DFT results

Li2MgCl4 in Imma, No. 74; r2SCAN+rVV10; modulus of rigidity (G): 15 GPa; modulus of elasticity: 39 GPa
MnIr5 in C2/m, No. 12; DFT-r2SCAN; modulus of rigidity (G): 192 GPa; modulus of elasticity: 478 GPa
Fe4(PO4)3 in Cc, No. 9; r2SCAN+U; modulus of rigidity (G): 45 GPa; modulus of elasticity: 121 GPa
ZrTi3C2 in R-3m, No. 166; DFT-r2SCAN; modulus of rigidity (G): 78 GPa; modulus of elasticity: 198 GPa
Ti3Zn2Ga in Cmmm; DFT-r2SCAN; modulus of rigidity (G): 65 GPa; modulus of elasticity: 165 GPa
TbFe2Al in P-3m1, No. 164; DFT-r2SCAN; modulus of rigidity (G): 51 GPa; modulus of elasticity: 129 GPa
A-site-ordered perovskite calcium copper ruthenate; DFT-r2SCAN; modulus of rigidity (G): 98 GPa; modulus of elasticity: 259 GPa
defect chalcopyrite manganese thiogallate; DFT-r2SCAN; modulus of rigidity (G): 24 GPa; modulus of elasticity: 62 GPa
Hf3ZrN in Cm; DFT-r2SCAN; modulus of rigidity (G): 71 GPa; modulus of elasticity: 181 GPa
Mg2ZnO3 in Immm, No. 71; DFT-r2SCAN; modulus of rigidity (G): 110 GPa; modulus of elasticity: 274 GPa
Y3Cu4Ge4 in Immm, No. 71; DFT-r2SCAN; modulus of rigidity (G): 74 GPa; modulus of elasticity: 180 GPa
CaGa in Cmcm, No. 63; DFT-r2SCAN; modulus of rigidity (G): 27 GPa; modulus of elasticity: 66 GPa
GaSiO3 in P21, No. 4; DFT-r2SCAN; modulus of rigidity (G): 18 GPa; modulus of elasticity: 43 GPa
KFeAlH6 in Imma, No. 74; DFT-r2SCAN; modulus of rigidity (G): 47 GPa; modulus of elasticity: 112 GPa
TiMnH4 in P4/mmm, No. 123; DFT-r2SCAN; modulus of rigidity (G): 57 GPa; modulus of elasticity: 141 GPa
CoBe3 in I4/mmm; DFT-r2SCAN; modulus of rigidity (G): 110 GPa; modulus of elasticity: 269 GPa